compound & symmetry & case & theory & remark & result \\
\hline
Pt7Si4 & Imm2 & at 2 GPa & PBEsol & - & a 3.725 Å; lattice constant b 11.95 Å; c lattice constant 7.114 Å; D_calc 15.49 g/cc; mean distance to the closest neighbouring atom 2.418 Å; shortest Si–X distance (X in the first shell) 2.353 Å \\
SnCdSSe & Pm & - & LDA & without LO-TO splitting & ω_max(Γ) 216 cm^-1 \\
B2 LiHg & - & - & PBE & - & C44 24.73 GPa; isotropic Poisson ratio (VRH) 0.273; polycrystalline longitudinal elastic wave velocity vl 2.460 km s⁻¹; speed of sound (shear waves, polycrystal) 1.375 km s⁻¹; Debye temperature from elastic constants 172.2 K \\
Al4C2Ge & R3m & - & LDA & - & atomic volume 13.8 Å^3/atom \\
ScSnSe2I & I-4m2 & - & r2SCAN & - & atomic volume 33.5 Å^3/atom \\
cubic CsGeBr3 & Pm-3m & - & AM05 & - & hole effective mass mh* harmonically averaged over directions 0.048 m₀ \\
Y3Sc2GaN6 & P3m1 & - & PET-OMat-S (machine-learned potential) & - & G_Hill 80.96 GPa; Young's modulus (Voigt–Reuss–Hill average) 209.4 GPa; C11 309.4 GPa; C12 117.8 GPa; C13 80.51 GPa; C33 342.8 GPa \\
MgCu3O4 & Amm2 & - & PBEsol & doubtful & atomic volume 11.9 Å^3/atom \\